Simulation summary

Compound; Space group; System; Method; Result
defect chalcopyrite ZnGa2Te4; I-4; -; r²SCAN with spin-orbit coupling; "r2SCAN valence-band split-off energy 0.844 eV; VBM spin splitting (r2SCAN) 0.000 meV; linear-in-k spin-splitting parameter of the valence band edge from r²SCAN 0.11 eV Å; relative weight of the Rashba component in the r2SCAN valence-band-edge spin texture 0.00 %; spin splitting at the bottom of the conduction band with the r2SCAN meta-GGA 19 meV"
ScInTe3; Cmc21; -; r²SCAN+rVV10; "shear modulus G 14 GPa; tensile modulus 36 GPa"
Be4Te3Se; P-43m, no. 215; -; r²SCAN+rVV10; bulk modulus B 65 GPa
HfTiNi6; P6_3/mmc, no. 194; -; r²SCAN; formation energy from the elements -0.5 eV atom⁻¹
Ge2AsTe6; C2/c, no. 15; -; r²SCAN+rVV10; formation energy from the elements 0.1 eV atom⁻¹
YCo2B2; I4/mmm; -; r²SCAN+rVV10; bulk modulus B 158 GPa
Mn3Co4Ga; I4/mmm, no. 139; -; r²SCAN; formation energy from the elements -0.2 eV atom⁻¹
Cu4CdZnSn2S8; P-42m, no. 111; -; r²SCAN; formation energy from the elements -0.6 eV atom⁻¹
Fe4Co5; I4/mmm, no. 139; -; r²SCAN; total magnetic moment per atom 2.3 μB/atom
MgTiNi; P4/nmm; -; r²SCAN; bulk modulus B 81 GPa
SrBi2Te4; R-3m, no. 166; temperature: 600, bands: hse06, carriers: electrons, doping: 19; AMSET without the carriers' screening of phonons (r²SCAN's bands fitted to HSE06's, without spin-orbit coupling); "AMSET thermopower at n = 10¹⁹ cm⁻³ and T = 600 K -218 μV K⁻¹; peak n-type thermoelectric power factor S²σ at 600 K from AMSET 4.4 μW/(cm K²); AMSET-calculated best-axis power factor (PF) at 600 K, maximized over electron concentration 5.8 μW/(cm K²); AMSET n-type PF_best/PF_worst at 600 K and the optimal doping for the best axis 3.3; maximum figure of merit zT under electron doping at 600 K using an assumed lattice thermal conductivity 0.22"
SrSbF5; Pbcm; -; HSE; "theoretical smallest valence-to-conduction band separation at the same k-point 6.33 eV; theoretical band gap including spin-orbit coupling 6.13 eV"